[PBE0-D3(BJ)/SMD//B3LYP-D4 with 12 explicit outer waters] ionization equilibrium [Ba(NO3)(H2O)8]⁺ ⇌ H⁺ + [Ba(NO3)(OH)(H2O)7] in aqueous media, ligand, in any protonation state: nitrate (remark: the same calculation in ωB97M-V/SMD missed its lab check; the method's mean absolute error on like measurements is 2.2 log units): −log K_a at 25 °C = 16.3
[HSE06 + one-dimensional multiphonon theory] beta-Ga2O3, phosphorus on the oxygen site (P_O), on the O site with 4 Ga neighbours at a mean 2.01 Å, and after taking an electron on the O site with 3 Ga neighbours at a mean 1.87 Å, net spin 0 μB at charge +7 and 1 μB at charge +6 (remark: it has rearranged away from the named sites; the same atoms are lower as another defect; one charge is never the lowest (negative U); an unsure charge correction; one vibration describes it poorly; from an extrapolated curve; near or past the s-wave limit, so it only shows fast capture; such values missed their lab check badly, and real capture can be far faster): direct MPE electron capture cross section at 300 K (initial charge +7) = 1.3e-11 cm², direct MPE electron capture cross section at 150 K (initial charge +7) = 2.7e-11 cm², direct MPE electron capture cross section at 450 K (initial charge +7) = 8.3e-12 cm², direct multiphonon rate coefficient for electron capture at T = 300 K into the defect with initial charge q = +7 = 0.00030 cm³/s, apparent activation energy for thermally activated electron capture, from σ_n(T) near 300 K, capture at charge +7 = -0.03 eV
[RPBE] diffusion of the pair of substitutional C and a vacancy on Si sites in bulk MnP-type NiSi (remark: not checked against measurements): migration energy (E_m) = 0.76 eV
[HSE06 band edges on the r2SCAN+rVV10 line-up] shorted Hf0.5Zr0.5O2-based FeCAP (Pca21 phase, (111) orientation) with Pt(111) electrodes, 6 cation planes thick, ordered alloy, fcc Pt strained to fit the film, abrupt single-domain model, polarization counted from cubic fluorite, with 1/2 O removed for each outermost cation at its top interface, polarized away from the top interface (remark: this method missed its lab check): electron injection barrier at the electrode from which the polarization points away = 2.53 eV, electron Schottky barrier height with polarization pointing toward the interface = 2.75 eV, Schottky barrier for holes Φ_Bp (P away from the contact) = 3.23 eV, hole Schottky barrier height with polarization pointing toward the interface = 3.00 eV
[DFT (LDA)] SnSSe over HfSe2 (Se, Sn and S planes from the bottom up) under AbC AbC-to-AbC BcA sliding, stacking sequence read from the bottom up, capital letters denote anions, lattice-matched by strain (remark: not checked against measurements; the LDA lacks long-range dispersion): AbC AbC-stacked interlayer binding energy = 13.06 meV/Å^2
[DD-r2SCAN] zircon-type HfSiO4, yttrium–fluorine complex (Y_Hf–F_O), ground-state configuration in each charge state (remark: not checked against measurements): relaxation volume of the defect with charge 0 = 8.5 Å^3, strain derivative of the formation energy in charge state 0 under tensile biaxial strain in the (001) plane = -166 meV/%, dE_f/dε for uniaxial stress ∥ [100] (ε > 0 in tension, q = 0, min. over orientations) = -94 meV/%, maximum ∂E_form/∂ε over orientations, uniaxial tension along [100] with lateral relaxation, charge state 0 = -63 meV/%
[HSE06 on r2SCAN geometries] a-In–Ga–Zn–O with cation ratio In:Ga:Zn = 1:1:2, Ga atom (bonded to 4 O; 3.99 Å from the defect) at an O vacancy holding one H (charge +1; as H on metal; the missing O was bonded to 1 Ga and 3 Zn; nearest metals Zn at 1.8 Å, Zn at 1.8 Å, Zn at 2.2 Å, Ga at 2.7 Å and Zn at 3.3 Å) (remark: such values missed their lab check; a learned potential made the glass; the sign means little, as η is near 1): nuclear quadrupole coupling constant C_Q of ⁷¹Ga = -12.9 MHz
[DFT-r2SCAN] alpha-quartz SiO2 in P3_221, vacancy–zirconium complex (V_O–Zr_Si), spin state with total moment 0 μB for defect charge +2 and 1 μB for defect charge +1, metastable form of the defect at charge +2 (remark: one charge is never the lowest (negative U)): generalized coordinate change ΔQ, charge states +2/+1 = 8.28 amu^½ Å, largest single-atom relaxation between charge states +2 and +1 = 1.14 Å
[HISS] wurtzite AlN in P6_3mc, vacancy–beryllium complex (V_N–Be_Al), net magnetization 0 μB (q = 0), 1 μB (q = -1) (remark: such values missed their lab check): luminescence band width at 0 K for capture of a hole by the defect with charge -1 = 0.56 eV
[r2SCAN + defect scattering theory] W5Si3 in I4/mcm, O at a vacancy of W near W on Si's site, replacing one 8h Si atom (remark: not checked against measurements; spin-orbit coupling would change it): orientationally averaged specific residual resistivity (dilute limit) = 95.7 μΩ cm per at.%, dρ_0,a/dc (c → 0) = 92.9 μΩ cm per at.%, Δρ_0,c per at.% in the dilute limit = 101 μΩ cm per at.%
[DFT-r2SCAN] Ta2N in P-31m, germanium in an interstitial position (Ge_i) (remark: not checked against measurements; a lower, disordered structure isn't counted; it pushes an atom of N off its site): E_sol(Ge) vs. bulk Ge = 5.30 eV
[ωB97X-D3(BJ)] RhCl3 + SiH(CH3)3 → RhHCl2 + SiCl(CH3)3 TS (ligand exchange, gas phase), via the spin-singlet route: Mayer bond order (MBO) of the additional Rh–H bond linking the reactants = 0.13, sum of Hirshfeld charges on the atoms of the first reactant = -0.38 e